Calculated properties

When substitutional Au on the Mg site (AuMg) in Mg<sub>2</sub>Cu<sub>3</sub>P [P6<sub>3</sub>/mmc] (1/12 substitution) is calculated with GGA-PBEsol, the density of electronic states g(E) within roughly 0.4 eV on either side of the Fermi level is 0.227 states/eV per atom. We ran r2SCAN meta-GGA on the BaIrCu (100) surface [C2/m] (15.9 Å thick film) and found that its ⟨d<sub>NN</sub>⟩ is 2.688 Å, its slab thickness between the outermost nuclei is 14.24 Å and its minimum atomic pair distance r<sub>min</sub> is 2.432 Å. When neutral interstitial Y (Y<sub>i</sub>) in Y<sub>2</sub>RuPt<sub>3</sub>Ga<sub>4</sub> [P-4m2] (30-atom cell, chemical potentials of the pure elements) is calculated with optB88-vdW (remark: doubtful: it includes the strain energy of another functional's geometry), the E<sub>form</sub> is 3.04 eV. When the Ti<sub>3</sub>Se (010) surface [Cmcm] (14.1 Å thick film) is calculated with r²SCAN+D3(BJ)-ATM, the work function is 3.83 eV. We ran HSE06 hybrid DFT on substitutional Na on the Li site (NaLi) (site 2 of 2) in Li<sub>2</sub>LaYTe<sub>4</sub> [P2/m] (1/8 substitution) and found that its calculated largest E<sub>g</sub> near the Fermi energy is 1.678 eV and its calculated HOMO-LUMO gap is 1.678 eV. We ran r²SCAN0 on neutral S on the Ge site (SGe) in GeSH<sub>2</sub> [Cm] (supercell size: 36 atoms) and found that its calculated HOMO-LUMO gap is 2.271 eV, its total spin magnetic moment of the cell is 2 μ_B and its maximum local spin moment is 0.531 μ_B. When a thin (110)-oriented layer of Ta<sub>3</sub>MnRu<sub>2</sub> (~9 Å thick, outermost Mn replaced by Fe) is calculated with TASK, the calculated energy gap is 0.00 eV. We ran r²SCAN+D3(BJ) on substitutional Si on the Ga site (SiGa) (site 1 of 4) in ordered MgGa<sub>4.5</sub>Al<sub>0.5</sub> [P4/mmm] (1/18 substitution) (remark: doubtful: it includes the strain energy of another functional's geometry) and found that its substitution energy is 0.73 eV. We ran mBEEF on NiAl<sub>5</sub> [P-3m1] (remark: doubtful: it includes the strain energy of another functional's geometry) and found that its formation enthalpy is -0.18 eV/atom. We ran r2SCAN meta-GGA on the MgCuS<sub>2</sub> (11-20) surface [P3m1] (3.8 Å thick film) and found that its density of electronic states g(E) within roughly 0.2 eV on either side of the Fermi level is 0.696 states/eV per atom. We ran GGA-PBEsol on substitutional Co on the Al site (CoAl) in 2H delafossite AgAlO<sub>2</sub> (1/8 substitution) and found that its substitution energy is 4.84 eV. We ran SG4 on substitutional Li on the Zn site (LiZn) in Ni<sub>2</sub>ZnAl<sub>2</sub> [P4/mbm] (25% Li-doped) and found that its density of electronic states g(E) within roughly 0.4 eV on either side of the Fermi level is 0.314 states/eV per atom.